* Cu2HgGeSe2Te2 [Fmm2]: HSE06 (remark: doubtful: it includes the strain energy of another functional's geometry) formation energy from the elements -0.3 eV atom⁻¹
* TaNb2Si3C6 [P3m1]: MS2 formation energy from the elements 0.1 eV atom⁻¹
* YSc2Cu3O6 [C2/m]: revTPSS (remark: doubtful: it includes the strain energy of another functional's geometry) formation energy from the elements -2.3 eV atom⁻¹
* BaAs2B2O7 [R32]: SevenNet-l3i5+D3(BJ) (machine-learned potential) formation energy from the elements -2.2 eV atom⁻¹
* Zr6CB5 [P4/mmm]: WC (remark: doubtful: it includes the strain energy of another functional's geometry) formation energy from the elements -0.5 eV atom⁻¹
* SnGe3SSe3 [R3m]: LDA (remark: doubtful: it includes the strain energy of another functional's geometry) formation energy from the elements -0.3 eV atom⁻¹
* Ag2Au2Sn [Cm]: r²SCAN-L (remark: doubtful: it includes the strain energy of another functional's geometry) formation energy from the elements 0.0 eV atom⁻¹
* ordered In0.5Ga1.5Te5 [Cm]: r²SCAN+D3(BJ) formation energy from the elements -0.3 eV atom⁻¹
* ordered Sr0.25Ba0.75S [P4/mmm]: PBEsol formation energy from the elements -2.1 eV atom⁻¹
* Ba2ZnCuAl6 [R-3m]: PET-OMat-S (machine-learned potential) formation energy from the elements -0.1 eV atom⁻¹
* InGa2AsP2 [I-4m2]: r2SCAN formation energy from the elements -0.4 eV atom⁻¹
* NbIr4 [I4/m]: PBEsol formation energy from the elements -0.3 eV atom⁻¹
* BeZn3Te4 [P-43m]: OFR2 formation energy from the elements -0.5 eV atom⁻¹
* BSi2Sb [I-42d]: PET-OMAD-S (machine-learned potential) formation energy from the elements 0.1 eV atom⁻¹
* ZrTaP [P-62m]: rMS-RPBEl formation energy from the elements -0.9 eV atom⁻¹
* BaAu2BP [I4mm]: SevenNet-l3i5 (machine-learned potential) (remark: doubtful: it relaxed to a cell whose proportions differ from the given one's by over 8%) formation energy from the elements -0.4 eV atom⁻¹
* CdVO3 [Cmcm]: r²SCAN+D3(BJ)-ATM formation energy from the elements -2.1 eV atom⁻¹
* HfCu2 [P6/mmm]: N12 formation energy from the elements -0.1 eV atom⁻¹
* Li2BeSiSe4 [I-4]: PET-OMAD-S (machine-learned potential) formation energy from the elements -0.9 eV atom⁻¹
* Ta4NiPd5 [Cmmm]: r2SCAN formation energy from the elements -0.3 eV atom⁻¹
* BaAg5 [F-43m]: r²SCAN-L formation energy from the elements -0.1 eV atom⁻¹
* Zr4TiAg [P4/mmm]: optB88-vdW formation energy from the elements 0.0 eV atom⁻¹
* TaPd5 [Cmmm]: PBEsol formation energy from the elements -0.4 eV atom⁻¹
* V3Te2 [I4/mmm]: HSE06 (remark: doubtful: it includes the strain energy of another functional's geometry) formation energy from the elements -0.3 eV atom⁻¹